DFT results

r2SCAN+U run on LiCo2O4 (P2/m) finished: volume = 9.3 Å³/atom
DD-r2SCANH run on alpha-Li3BN2 finished: DD-r²SCANH E_g(min. direct) − E_g(fundamental) = 0.56 eV
r²SCAN run on CuZn2InO4 (P-3m1) finished: theoretical E_g^dir = 0.97 eV
BEEF-vdW run on CsLa2Te3 (R3m) finished: volume = 41.3 Å³/atom
PBEsol run on CaAcRuIr3 (R3m) finished: Allen–Dynes logarithmic average frequency = 8.0 meV, London magnetic penetration depth of the defect-free crystal = 104 nm, intrinsic coherence length ξ_0 = 12 nm, superconducting gap anisotropy on the Fermi surface = 35 %, twice the first moment of the Eliashberg function α²F(ω) = 138 meV²
r2SCAN+rVV10 run on SbS2 (C2/m, monoclinic) finished: total (electronic + ionic) dielectric constant = 90.8
r²SCAN run on NaCuSb (F-43m) finished: magnetization M = 0.00 μB per atom
r²SCAN run on AcB6 (P6/mmm) finished: magnetization M = 0.00 μB per atom
r2SCAN+rVV10 run on NaSrSn2P2 (P4mm, tetragonal) finished: calculated density = 4.13 g/cm^3, formation energy ΔE_cp relative to the most competing phases = 145 meV/atom, atomization energy per atom = 3.35 eV/atom, total DOS at the Fermi energy = 0.23 per eV per atom
isotropic Eliashberg theory in PBEsol run on NaBaAu4 (P6/mmm) finished: superconducting transition temperature from isotropic Eliashberg theory = 0.0 K
a fit to the RPA's screening (on r2SCAN's bands) run on Cs2LiAlAs2 (Ibam, orthorhombic) finished: range-separation parameter of the model dielectric function = 1.15 Å⁻¹
PBEsol with the coupling to phonons run on BaAu2 (P6/mmm) finished: linear specific heat coefficient = 2.75 mJ/(mol K²)
r²SCAN run on KRuAs (P4/nmm, tetragonal) finished: formation energy from the elements = -0.47 eV/atom
r²SCAN run on YbGaAl (P63mc) finished: calculated density = 7.31 g/cm^3, atomization energy per atom = 3.39 eV/atom, total DOS at the Fermi energy = 0.487 per eV per atom
HSE06 run on MgZn2As2 (P-3m1, trigonal) finished: theoretical E_g^dir = 1.60 eV
HSE06 run on α-SnO (P4/nmm, tetragonal) finished: theoretical E_g^dir = 2.68 eV, theoretical energy gap including spin-orbit interaction = 0.74 eV, calculated density = 6.17 g/cm^3, formation energy ΔE_cp relative to the most competing phases = 53 meV/atom; vs measured: smallest direct gap = 2.27 eV, band gap = 0.7 eV (indirect, approximate), density = 6.446 g/cm³ (tetragonal)
r2SCAN+rVV10 run on BaSnI (R-3m, rhombohedral) finished: formation energy from the elements = -1.33 eV/atom
r²SCAN run on Sr(IO3)2 (P21) finished: maximum electromechanical coupling coefficient k_t² = 14.4 %, maximum longitudinal piezoelectric strain coefficient = 23.5 pC/N, maximum longitudinal piezoelectric stress coefficient = 1.02 C/m², largest thin-film transverse piezoelectric coefficient e31,f = 0.64 C/m², highest longitudinal piezoelectric g constant = 192.0 mV m/N, maximum energy harvesting figure of merit e31,f²/ε = 3.8 GPa
r2SCAN+rVV10 run on La3TiAs5 (P63/mcm) finished: calculated density = 6.72 g/cm^3, formation energy ΔE_cp relative to the most competing phases = 6 meV/atom, atomization energy per atom = 5.12 eV/atom, total DOS at the Fermi energy = 0.23 per eV per atom
r²SCAN run on Li2MgSi (P-6m2) finished: calculated density = 1.59 g/cm^3, formation energy ΔE_cp relative to the most competing phases = 34 meV/atom, atomization energy per atom = 2.63 eV/atom, total DOS at the Fermi energy = 0.10 per eV per atom
at 0 K, r2SCAN run on AuSbI2Br2 (C2, monoclinic) finished: largest component of the clamped Pockels tensor = 28.13 pm/V, maximum clamped electro-optic figure of merit n³r = 215.1 pm/V, n³r^S/ε in the optimum orientation (ε ∥ applied field) = 28.98 pm/V
r²SCAN run on MgAu2O4 (C2/c, monoclinic) finished: incompressibility = 112 GPa
r²SCAN run on Zn2SnGeN4 (Pc, monoclinic) finished: volume = 12.4 Å³/atom
r2SCAN+rVV10 run on Rb3Ga4AsBr12 (I23, cubic) finished: calculated density = 4.07 g/cm^3, formation energy ΔE_cp relative to the most competing phases = 18 meV/atom
HSE06 run on Na3VSeS3 (Cmc2_1, orthorhombic) finished: theoretical bandgap = 1.69 eV
LDA against the same mixture run on ScZrPt2 (Fm-3m, cubic), compare: mixture finished: ΔE_LDA vs. competing-phase mixture = 101 meV/atom
PBE, for the best-conducting or the mean polarisation run on LiMgPd2Sb2 (P-4m2, tetragonal), wavelength: 633, thickness: 10 finished: energy of the lowest-lying plasmon mode for the most conducting or the mean polarization = 2.33 eV
PBEsol run on YPt2In (P6_3/mmc, hexagonal) finished: ρ(300 K) for 8 nm × 8 nm wire = 33.1 μΩ cm
r2SCAN+D4 run on Cd3Se2Br2 (Pmc21) finished: calculated density = 4.99 g/cm^3
r2SCAN+rVV10 run on rock-salt RaSe (Fm-3m) finished: volume = 39.4 Å³/atom
HSE06 run on spinel CdAl2O4 (Fd-3m, cubic) finished: volume = 10.5 Å³/atom
GW (G₀W₀@r2SCAN) run on Ba3WO5Cl2 (Imm2) finished: theoretical bandgap = 5.54 eV